Computed values

## (101)-oriented alpha-cristobalite SiO₂ with 4.9 Q3 Si-OH surface sites per nm², band of the O-H stretch of OH bonded to Si (the higher in wavenumber of 2 such; one mode per cell) at the reacting site after the step Zn-O-H* + HfCl4 → Zn-O-HfCl3* + HCl (earlier: ZnMe2 binds at O-H and loses Me as CH4, then H2O replaces the grafted group's Me with OH, releasing CH4), cell covering 1.6 square nanometres
GGA-PBEsol results
remark: such values missed their lab check in r2SCAN+rVV10; the product may have lower forms
harmonic frequency ω: 3732 cm-1